{"formula": "perovskite CdVO3", "xc": "DFT-r2SCAN", "E_form [eV/atom]": -2.08}
{"formula": "cubic ZrNi4Zn", "sg": "F-43m, cubic", "xc": "DFT-r2SCAN", "E_form [eV/atom]": -0.40}
{"formula": "tetragonal Li2BaSiS4", "sg": "I-42m, tetragonal", "xc": "r2SCAN0", "E_form [eV/atom]": -1.67}
{"formula": "trigonal Co3Ni4ZnGa4", "sg": "P3m1, trigonal", "xc": "DFT-r2SCAN", "E_form [eV/atom]": -0.25}
{"formula": "MoIn26P27", "sg": "F-43m", "xc": "r2SCAN+rVV10", "E_form [eV/atom]": -0.31}
{"formula": "orthorhombic LiCoV4O8", "sg": "Imm2, orthorhombic", "xc": "r2SCAN+U", "E_form [eV/atom]": -2.35}
{"formula": "monoclinic Cs6Cu12ScTi2Mo2ReTe8Se12S4", "sg": "Pm, monoclinic", "xc": "DFT-r2SCAN", "E_form [eV/atom]": -0.73}
{"formula": "monoclinic CuGa15As15At", "sg": "Cm, monoclinic", "xc": "r2SCANh", "E_form [eV/atom]": -0.38}
{"formula": "triclinic Gd8Si4O19", "sg": "P1, triclinic", "xc": "DFT-r2SCAN", "E_form [eV/atom]": -3.50}
{"formula": "monoclinic TiWO4", "sg": "P2_1/c, monoclinic", "xc": "HSEsol", "E_form [eV/atom]": -2.60}
{"formula": "tetragonal ordered Ga0.5Al0.5P", "sg": "P-4m2, tetragonal", "xc": "DFT-r2SCAN", "E_form [eV/atom]": -0.63}
{"formula": "rhombohedral Ni16Ag3Sn3As7", "sg": "R3m, rhombohedral", "xc": "DFT-r2SCAN", "E_form [eV/atom]": -0.10}
{"formula": "orthorhombic AgB3O5", "sg": "Pna2_1, orthorhombic", "xc": "DFT-r2SCAN", "E_form [eV/atom]": -2.19}
{"formula": "monoclinic TeO2 (tellurium(IV) oxide)", "sg": "P2_1/c, monoclinic", "xc": "DFT-r2SCAN", "E_form [eV/atom]": -1.03, "expt.": "TeO2 (P41212): formation enthalpy = -1.11 eV/atom (298 K)"}
{"formula": "orthorhombic Cs2PtSe2", "sg": "Immm, orthorhombic", "xc": "r2SCAN+rVV10", "E_form [eV/atom]": -1.09}
{"formula": "NbCuSi", "sg": "Pnma", "xc": "DFT-r2SCAN", "E_form [eV/atom]": -0.50}
{"formula": "tetragonal SrCaAlTaO6", "sg": "I-4, tetragonal", "xc": "DFT-r2SCAN", "E_form [eV/atom]": -3.35}
{"formula": "monoclinic TlMg3In5Te12", "sg": "C2, monoclinic", "xc": "r2SCAN+rVV10", "E_form [eV/atom]": -0.56}
{"formula": "tetragonal CaMn2B2C", "sg": "I4/mmm, tetragonal", "xc": "DFT-r2SCAN", "E_form [eV/atom]": -0.22}
{"formula": "orthorhombic TiNbCoNiSi2", "sg": "Pmc2_1, orthorhombic", "xc": "DFT-r2SCAN", "E_form [eV/atom]": -0.78}
{"formula": "NiGaSn", "sg": "P4/nmm", "xc": "DFT-r2SCAN", "E_form [eV/atom]": -0.19}
{"formula": "orthorhombic Gd3NTe3", "sg": "Pnma, orthorhombic", "xc": "DFT-r2SCAN", "E_form [eV/atom]": -1.70}
{"formula": "trigonal HfTi2Sn3B2O9N2", "sg": "P3, trigonal", "xc": "DFT-r2SCAN", "E_form [eV/atom]": -2.33}
{"formula": "orthorhombic LiReO4 (lithium rhenate(VII))", "sg": "Cmcm, orthorhombic", "xc": "DFT-r2SCAN", "E_form [eV/atom]": -1.99, "expt.": "LiReO4 (phase not stated): formation enthalpy = -1060.4 kJ/mol (298.15 K)"}
{"formula": "rhombohedral TiV2ZnC2", "sg": "R-3m, rhombohedral", "xc": "DFT-r2SCAN", "E_form [eV/atom]": -0.60}
{"formula": "Sc6Co2Ga", "sg": "Immm", "xc": "DFT-r2SCAN", "E_form [eV/atom]": -0.30}
{"formula": "hexagonal NbReSi", "sg": "P-62m, hexagonal", "xc": "DFT-r2SCAN", "E_form [eV/atom]": -0.56}
{"formula": "monoclinic Ag12Cd5HfSn5TcTe12Se12", "sg": "C2, monoclinic", "xc": "r2SCAN+rVV10", "E_form [eV/atom]": -0.28}
{"formula": "orthorhombic RaAgBiTe3", "sg": "Cmcm, orthorhombic", "xc": "r2SCAN+rVV10", "E_form [eV/atom]": -0.83}
{"formula": "CaO", "sg": "P63/mmc", "xc": "DFT-r2SCAN", "E_form [eV/atom]": -3.12, "expt.": "CaO (cubic, Fm-3m): formation enthalpy = -634.9 kJ/mol (298 K)"}
{"formula": "orthorhombic Mo3GaSi5", "sg": "Fmm2, orthorhombic", "xc": "DFT-r2SCAN", "E_form [eV/atom]": -0.38}
{"formula": "hexagonal LiNi5Sn3", "sg": "P6_3/mcm, hexagonal", "xc": "DFT-r2SCAN", "E_form [eV/atom]": -0.14}